{"formula": "cubic PdSe2", "case": "Sc replacing Pd, 1 out of 8", "xc": "HSE06", "density of states N(E) averaged over approximately E_F ± 0.4 eV [states/eV per atom]": 0.440}
{"formula": "Pd8Ti", "sg": "I4/mmm", "xc": "MS-PBEl", "density of states N(E) averaged over approximately E_F ± 0.2 eV [states/eV per atom]": 0.976}
{"formula": "AgInTeSe", "sg": "Pc", "xc": "HSE06", "V/N [Å³ per atom]": 31.2}
{"formula": "LaIn6", "sg": "P4/nbm", "case": "(100) surface, 9.8 Å film", "xc": "MS-PBEl", "work function [eV]": 3.70}
{"formula": "K2SrTa2O7", "sg": "I4/mmm", "case": "neutral O vacancy (site 1 of 3), 24-atom cell, from the pure elements", "xc": "PBEsol", "formation energy [eV]": 5.93}
{"formula": "Ga2PtIrBa(100) slab", "sg": "P4/nmm", "case": "10.9 Å thick", "xc": "r2SCAN+SOC", "calculated bandgap [eV]": 0.00}
{"formula": "LiH2OCl", "sg": "Pmma", "case": "F replacing O, 1 out of 8", "xc": "PBEsol+D3(BJ)", "remark": "doubtful: it includes the strain energy of another functional's geometry", "substitutional energy [eV]": 4.50}
{"formula": "K2OsO2Cl4", "sg": "I4/mmm", "expt.": "a = 6.991, c = 8.752 Å (tetragonal, X-ray diffraction)", "xc": "HSE06", "unit-cell parameter a [Å]": 7.129, "length of lattice vector c [Å]": 8.849}
{"formula": "Al4CoIr5", "sg": "P4/mmm", "xc": "PET-OMat-S (machine-learned potential)", "bulk modulus B [GPa]": 230}
{"formula": "PtRu3GeSi3", "case": "(110)-oriented film, slab thickness of about 11 Å", "xc": "HISS", "density of states N(E) averaged over approximately E_F ± 0.2 eV [states/eV per atom]": 0.207}
{"formula": "RhTeBr", "sg": "P3m1", "case": "freestanding sheet, 1L", "xc": "rVV10", "cleavage energy E_cl [J m⁻²]": 0.42}
{"formula": "Ca3N2(11-20) slab", "sg": "P-3m1", "case": "11.5 Å thick", "xc": "HSEsol", "valence band maximum below the vacuum level [eV]": 3.28}
{"formula": "Pd2V(100) slab", "sg": "Immm", "case": "6.7 Å thick", "xc": "r²SCAN", "remark": "doubtful", "magnetization M [μB per atom]": 0.48}
{"formula": "Sn2SiGeO8", "sg": "I-4m2", "xc": "HSE06", "bulk modulus B [GPa]": 219}
{"formula": "WTiN(110) slab", "sg": "I4_1md", "case": "8.9 Å thick", "xc": "LDA", "work function [eV]": 3.88}
{"formula": "ReMoW2S8", "sg": "Imm2", "case": "Bi replacing W, 1 out of 4", "xc": "rVV10", "density of states N(E) averaged over approximately E_F ± 0.4 eV [states/eV per atom]": 0.433}